DFT results

## dissociation of adsorbed CoCl2 into adsorbed CoCl and Cl on Co/Si-terminated CoSi(100) with 15.4 preadsorbed H atoms per nm², periodic surface cell of 1.17 square nanometres
harmonic transition-state theory on rev-vdW-DF2 results
remark: this method missed its lab check on clean surfaces' barriers; the program warned about an electronic state; the barrier may be too high, as the path starts above the reactants' lowest state
lg(k_rev/s⁻¹) at 300 °C, site-normalised, unit coverages: 6.6

## CH3CHCH2NCH3* → CH3CHCHNCH3* + H* on Al/Cu-terminated θ-CuAl2(101)
harmonic transition-state theory on r2SCAN+rVV10//rev-vdW-DF2 results
remark: the same calculation in rev-vdW-DF2 missed its lab check on barriers
lg(k_rev/s⁻¹) at 300 °C, site-normalised, unit coverages: 2.0

## the reaction Al(CH3CH(CH2)CH3)2(Cp)* → Al(CH3CH(CH2)CH3)(Cp)* + CH3CH(CH2)CH3* on Al-terminated NiAl(100)
harmonic transition-state theory on rev-vdW-DF2 results
remark: this method missed its lab check on barriers; an adsorbate's ring lies on the surface, and has nearly left its metal
lg(k_rev/s⁻¹) at 300 °C, site-normalised, unit coverages: 1.2

## HCOOH* → CHOH* + O* on Cp-precovered Rh(111) (1.9 Cp/nm²), periodic surface cell of 1.57 square nanometres
harmonic transition-state theory on RPBE//rev-vdW-DF2 results
lg(k_rev/s⁻¹) at 300 °C, site-normalised, unit coverages: 6.6